First-principles data

* ScAuO₃ in #65: hybrid DFT (HSE06) calculated largest energy gap near the Fermi level 2.199 eV, calculated E_LUMO − E_HOMO 2.199 eV